Simulation summary

| Formula | Symmetry | Functional | Result | lab value |
|---|---|---|---|---|
| Mn4Ni3Mg5O7 | P4/mmm, No. 123 | r²SCAN | ρ 5.31 g/cm3; energy above the convex hull of competing phases 56 meV per atom; cohesive energy of the solid 4.89 eV atom⁻¹; electronic density of states at the Fermi level N(EF) 0.16 per eV per atom | - |
| hedenbergite (FeCaSi2O6) | - | r2SCAN+U | ρ 3.64 g/cm3; energy above the convex hull of competing phases -10 meV per atom | density = 3.55 g/cm³ (hedenbergite (monoclinic pyroxene)) |
| PtBr4 (platinum(IV) bromide) | I-43m, No. 217 | r2SCAN+rVV10 | ρ 6.18 g/cm3; energy above the convex hull of competing phases 91 meV per atom; cohesive energy of the solid 2.64 eV atom⁻¹ | PtBr4 (Pbca): cohesive energy = 2.43 eV per atom (heats of formation) |
| TbHO | Pnma, No. 62 | GGA-PBE | ρ 7.80 g/cm3; energy above the convex hull of competing phases 38 meV per atom | - |
| ordered CI6.5Cl2.5 | P1, No. 1 | r2SCAN+D4 | ρ 3.81 g/cm3; energy above the convex hull of competing phases 107 meV per atom | - |
| double perovskite barium zinc tungstate | - | r²SCAN | ρ 7.67 g/cm3; energy above the convex hull of competing phases -17 meV per atom; cohesive energy of the solid 5.76 eV atom⁻¹ | - |
| ZrScAs2 | P4/mmm, No. 123 | r²SCAN | ρ 5.84 g/cm3; energy above the convex hull of competing phases 16 meV per atom; cohesive energy of the solid 5.32 eV atom⁻¹; electronic density of states at the Fermi level N(EF) 0.36 per eV per atom | - |
| SnZr2BaS6 | Pmn21, No. 31 | r²SCAN | ρ 4.33 g/cm3; energy above the convex hull of competing phases 40 meV per atom; cohesive energy of the solid 5.11 eV atom⁻¹ | - |
| ScBeSiP | P4/nmm | r²SCAN | ρ 3.21 g/cm3; energy above the convex hull of competing phases 166 meV per atom; cohesive energy of the solid 4.65 eV atom⁻¹; electronic density of states at the Fermi level N(EF) 0.14 per eV per atom | - |
| FeNbAs | Pnma, No. 62 | r²SCAN | ρ 8.44 g/cm3; energy above the convex hull of competing phases 135 meV per atom; cohesive energy of the solid 5.05 eV atom⁻¹; electronic density of states at the Fermi level N(EF) 0.55 per eV per atom | - |
| Zn5CuLa2 | Amm2, No. 38 | GGA-PBE | ρ 6.94 g/cm3; cohesive energy of the solid 2.50 eV atom⁻¹; electronic density of states at the Fermi level N(EF) 0.63 per eV per atom | - |
| LiScSe2 | Pm | r2SCAN+rVV10 | ρ 4.26 g/cm3; energy above the convex hull of competing phases 34 meV per atom; cohesive energy of the solid 4.61 eV atom⁻¹ | - |